First-principles data

solid-phase WF6, molecular crystal, space group Pnma, 4 formula units per primitive cell
functional: PBE0-D4//rev-vdW-DF2
remark: the same calculation in rev-vdW-DF2 missed its lab check on differences between like compounds; melting and decomposition are ignored; the volume may be wrong, to judge by measurements
log10 of the vapor pressure in Pa (-150 °C): -2.9
log10 of the vapor pressure in Pa (-100 °C): 1.8
log10 of the vapor pressure in Pa (-50 °C): 4.4
log10 of the vapor pressure in Pa (25 °C): 6.6
sublimation temperature at a vapor pressure of 1 Torr: 178 K

gas-phase reaction Y(guan)3 → Y(guan)2 + guan, guan: N,N'-diisopropyl-2-dimethylamidoguanidinato
functional: ωB97M(2)//PBE0-D3(BJ)
remark: not checked against measurements; the functionals disagree widely
bond dissociation enthalpy at 298 K: 501.4 kJ/mol

amorphous phase of In-Ga-Zn-O with 1:1:2 cation stoichiometry, O atom (bonded to 1 Ga and 3 Zn; 2.87 Å from the defect) at an O vacancy holding one H (charge +1; as H on metal; the missing O was bonded to 1 In and 2 Zn; nearest metals Zn at 1.8 Å, Zn at 1.9 Å, In at 2.8 Å, Zn at 2.8 Å and Zn at 3.3 Å)
functional: r²SCAN
remark: not checked against measurements; a learned potential made the glass; without the cell's charged background, about 0.2 eV higher per unit of positive charge; with the core hole its sign may differ
initial-state O 1s binding-energy shift (relative to its element's mean in the defect-free film): -0.17 eV
initial-state O 1s binding-energy shift (relative to the same atom without the defect): 0.00 eV

amorphous phase of In-Ga-Zn-O with 4:2:3 cation stoichiometry, Ga atom (bonded to 4 O at 1.84 to 1.96 Å), defect-free, quenched sample 5
functional: r2SCAN with semicore states
remark: such values missed their lab check; a learned potential made the glass
quadrupole coupling C_Q of ⁷¹Ga: 15.2 MHz